| Compound | System | Functional | Remark | Average DOS within approximately ±0.4 eV of the Fermi level [states/eV per atom] | Spin polarization near the Fermi level [%] | Total spin magnetic moment of the cell [Bohr magnetons] | Maximum site-projected spin moment [Bohr magnetons] |
|---|---|---|---|---|---|---|---|
| α-copper(II) orthovanadate | substitutional tungsten on the vanadium site, 1 in 4 | DFT-PBEsol | doubtful: the moment doesn't fit the electron count, so bands are partly filled on this k-mesh | 0.338 | -36.77 | 4.333 | 0.515 |